DFT results

With r2SCAN meta-GGA, we obtain for Ca2NiZn7 in P-4m2 a colour CIELAB (L*) of 88, a colour CIELAB (a*) of 0.00, a colour CIELAB (b*) of 2 and a colour CIELAB (C*) of 2. Calculations on Ba2ZnGa2 in C2/m with r2SCAN meta-GGA yield a colour CIELAB (L*) of 75, a colour CIELAB (a*) of -1, a colour CIELAB (b*) of -4 and a colour CIELAB (C*) of 4. Calculations on LaNiGa in C2/m with r2SCAN meta-GGA yield a colour CIELAB (L*) of 77, a colour CIELAB (a*) of 2, a colour CIELAB (b*) of 1 and a colour CIELAB (C*) of 2. Calculations on Pt2GaSb in P-6m2 with r2SCAN meta-GGA yield a colour CIELAB (L*) of 79, a colour CIELAB (a*) of 1, a colour CIELAB (b*) of 0.00 and a colour CIELAB (C*) of 1. Calculations on Mg7Ni2In2 in Immm with r2SCAN meta-GGA yield a colour CIELAB (L*) of 86, a colour CIELAB (a*) of -1, a colour CIELAB (b*) of -4 and a colour CIELAB (C*) of 4. With r2SCAN meta-GGA, we obtain for Sr3MgZn2 in P4/mmm a colour CIELAB (L*) of 82, a colour CIELAB (a*) of 0.00, a colour CIELAB (b*) of 1 and a colour CIELAB (C*) of 1. With r2SCAN meta-GGA, we obtain for Sc3RuSi3 in Pnma a colour CIELAB (L*) of 74, a colour CIELAB (a*) of 2, a colour CIELAB (b*) of 3 and a colour CIELAB (C*) of 4. Calculations on BaCaGa in C2/m with r2SCAN meta-GGA yield a colour CIELAB (L*) of 77, a colour CIELAB (a*) of 2, a colour CIELAB (b*) of 4 and a colour CIELAB (C*) of 4. Calculations on Hf2S3 in R-3 with r2SCAN meta-GGA yield a colour CIELAB (L*) of 58, a colour CIELAB (a*) of 24, a colour CIELAB (b*) of 19 and a colour CIELAB (C*) of 31. Calculations on Ti3Co2Ag in P4/mmm with r2SCAN meta-GGA yield a colour CIELAB (L*) of 73, a colour CIELAB (a*) of 5, a colour CIELAB (b*) of -6 and a colour CIELAB (C*) of 8. With r2SCAN meta-GGA, we obtain for Rh4Ir3Cu in C2/m a colour CIELAB (L*) of 91, a colour CIELAB (a*) of 0.00, a colour CIELAB (b*) of 2 and a colour CIELAB (C*) of 2. Calculations on V2CrNiIr2Al2 in P-4m2 with r2SCAN meta-GGA yield a colour CIELAB (L*) of 77, a colour CIELAB (a*) of 0.00, a colour CIELAB (b*) of -2 and a colour CIELAB (C*) of 2. With r2SCAN meta-GGA, we obtain for Nb5B2As in I4/mcm a colour CIELAB (L*) of 77, a colour CIELAB (a*) of 0.00, a colour CIELAB (b*) of 3 and a colour CIELAB (C*) of 3. With r2SCAN+rVV10, we obtain for Y3Bi2Se in Immm a colour CIELAB (L*) of 67, a colour CIELAB (a*) of -3, a colour CIELAB (b*) of 0.00 and a colour CIELAB (C*) of 3. Calculations on BaIr2Zn in R3m with r2SCAN meta-GGA yield a colour CIELAB (L*) of 73, a colour CIELAB (a*) of 0.00, a colour CIELAB (b*) of 1 and a colour CIELAB (C*) of 1. Calculations on ZrPt4Zn3 in Pmma with r2SCAN meta-GGA yield a colour CIELAB (L*) of 77, a colour CIELAB (a*) of 4, a colour CIELAB (b*) of 3 and a colour CIELAB (C*) of 4. Calculations on YMg5Rh in Cmcm with r2SCAN meta-GGA yield a colour CIELAB (L*) of 84, a colour CIELAB (a*) of 2, a colour CIELAB (b*) of 1 and a colour CIELAB (C*) of 2. With r2SCAN meta-GGA, we obtain for La2AgIn in Fm-3m a colour CIELAB (L*) of 80, a colour CIELAB (a*) of -6, a colour CIELAB (b*) of 2 and a colour CIELAB (C*) of 6. Calculations on BaNiAl6 in P4/mmm with r2SCAN meta-GGA yield a colour CIELAB (L*) of 77, a colour CIELAB (a*) of 0.00, a colour CIELAB (b*) of -6 and a colour CIELAB (C*) of 6. With r2SCAN meta-GGA, we obtain for Co7Zn in Fm-3m a colour CIELAB (L*) of 83, a colour CIELAB (a*) of -1, a colour CIELAB (b*) of 8 and a colour CIELAB (C*) of 8. With r2SCAN meta-GGA, we obtain for Sr2Ni4SbAs3 in P-4m2 a colour CIELAB (L*) of 69, a colour CIELAB (a*) of 6, a colour CIELAB (b*) of 15 and a colour CIELAB (C*) of 16. Calculations on ZrTa2 in Fd-3m with r2SCAN meta-GGA yield a colour CIELAB (L*) of 80, a colour CIELAB (a*) of -2, a colour CIELAB (b*) of -4 and a colour CIELAB (C*) of 4. With r2SCAN meta-GGA, we obtain for HfZrZn2Ga in Amm2 a colour CIELAB (L*) of 76, a colour CIELAB (a*) of 2, a colour CIELAB (b*) of 1 and a colour CIELAB (C*) of 3. Calculations on BaMg2Al2 in I4/mmm with r2SCAN meta-GGA yield a colour CIELAB (L*) of 78, a colour CIELAB (a*) of 5, a colour CIELAB (b*) of 4 and a colour CIELAB (C*) of 6.